First-principles data

When Sn2AsTe (space group R3m) is calculated with vdW-DF-cx, the density of states within about 0.2 eV of the Fermi level is 0.523 states/eV per atom and the mean Fermi velocity is 5.790 10⁵ m/s. We ran DFT-HSE06 on the (001) facet of CaNiIn2 (space group Cmcm) (film thickness 3.8 Å) and found that its work function is 3.51 eV. We ran HISS+SOC on the (11-20) facet of HgBiAs (space group P3m1) (film thickness 8.2 Å) (remark: doubtful: this k-mesh is coarse for a metal) and found that its electron affinity is 3.82 eV. We ran DFT-HSE06 on NpOS (space group P4/nmm) and found that its largest spin moment on one atom is 2.708 μB. When MgZr3Ti2 (space group P4/mmm) is calculated with DFT-PBEsol, the formation energy is 0.02 eV/atom. When the (010) facet of InGa2AsSb2 (space group Cm) (film thickness 6.5 Å) is calculated with DFT (LDA), the ionization energy is 4.83 eV. When VGa4 (space group Im-3m) is calculated with BEEF-vdW, the net magnetic moment is 0.12 μB/atom. We ran SOGGA on a film, in (10-10) orientation, of Mg3Ir2PdIn3 (thickness t ≈ 13 Å (ordered-cell indices), Ga substitution at the outermost In sites) and found that its theoretical band gap is 0.00 eV. We ran rMS-RPBEl on a substitutional Zn impurity at the In site (Zn_In) in In2CuMnS4 (space group I-42m) (1/8 substitution) (remark: doubtful: the cells may differ in a second way, such as a distortion that only some of them made, so their differences needn't come from the stated change) and found that its density of states within about 0.4 eV of the Fermi level is 0.217 states/eV per atom, its spin polarisation near the Fermi level is -30.24 % and its net spin moment of the cell is 19.27 μB. We ran PBE0 on a substitutional Fe impurity at the Ni site (Fe_Ni) in La2NiRuO6 (space group P2_1/c) (1/4 substitution) (remark: doubtful: the run may have ended in a false, metastable or unconverged electronic or spin state) and found that its theoretical widest gap near the Fermi level is 0.513 eV. We ran r²SCAN+SOC on the (100) facet of HfAsP (space group P4/nmm) (film thickness 3.6 Å) and found that its electron affinity is 4.63 eV. When a neutral Zn vacancy (site 1 of 2) in Mg3Zn4O7 (space group Imm2) (28-atom cell) is calculated with RS-DDH (remark: doubtful: the k-mesh, or the interpolation on it, may be too coarse), the theoretical gap between filled and empty levels is 1.029 eV. When a substitutional C impurity at the N site (C_N) in LaNiSiN (space group P4/nmm) (1/8 substitution) is calculated with DFT-PBEsol, the substitution energy is 2.78 eV. When a substitutional Sb impurity at the P site (Sb_P) (site 2 of 5) in beryllium diphosphide (space group C2/c) (6.25% Sb-doped) is calculated with DD-r²SCANH, the theoretical widest gap near the Fermi level is 1.514 eV and the theoretical gap between filled and empty levels is 1.514 eV. When the (100) facet of Pt2NiZn (space group I4/mmm) (film thickness 5.8 Å) is calculated with AM05, the density of states within about 0.2 eV of the Fermi level is 1.085 states/eV per atom, the spin polarisation near the Fermi level is -37.40 % and the largest spin moment on one atom is 0.606 μB. We ran BEEF-vdW on the (0001) facet of CoAl3 (space group P6_3/mmc) (film thickness 15.0 Å) and found that its work function is 4.00 eV.